We ran EAM (force field) on Pt2NiAg2Cu7 (space group Pmm2, orthorhombic) and found that its bulk modulus is 121 GPa.
When ZrW2MoN4 (space group P2/m) is calculated with GGA-PBEsol, the lattice constant a is 4.988 Å, the lattice constant b is 2.885 Å, the lattice constant c is 5.766 Å, the density is 12.23 g/cm³, the mean distance to the nearest neighbour is 2.171 Å and the β of the conventional cell is 90.12 °.
We ran GGA-PBE on MgSc2SnO6 (space group Imm2, orthorhombic) and found that its mean electron mass is 0.42 electron masses.
We ran PBE0@PBE on α-Ga4GeO8 (space group C2/m, monoclinic) and found that its computed band gap is 4.82 eV.
We ran r²SCAN on BiAs (space group R3m, rhombohedral) and found that its volume is 28.7 Å³ per atom.
When NbTa2MoC4 (space group Cmm2, orthorhombic) is calculated with LDA, the density of states within about 0.2 eV of the Fermi level is 0.663 states/eV per atom.
When CrO2 (space group Pnma, orthorhombic) (alternating spin-up and spin-down (010) planes) is calculated with r²SCAN, the largest spin moment on one atom is 2.005 μB.
When w-BN (space group P63mc) (+0.5% uniaxial strain along [0001]) is calculated with MACE-MPA-0 (machine-learned potential), the energy relative to the unstrained cell is 0.431 meV/atom and the uniaxial stress, positive in tension is 4.665 GPa.